Computed values

hcp lanthanum (10-10) surface in P6_3/mmc, 6.3 Å thick
functional: PET-OMat-S (machine-learned potential)
E_surf: 0.60 J/m²

Sn4As3 (10-11) surface in R-3m, 10.7 Å thick
functional: DFT (PBE)
average nearest-neighbour interatomic distance: 2.766 Å
film thickness t from the outermost nuclear positions: 10.03 Å
smallest interatomic separation: 2.721 Å